DFT results

formula; symmetry; case; theory; density of states within about 0.4 eV of the Fermi level [states/eV per atom]
Ni6SiSb; P4/mmm; Bi substituting for Sb, 1 in 4; HSE06; 0.362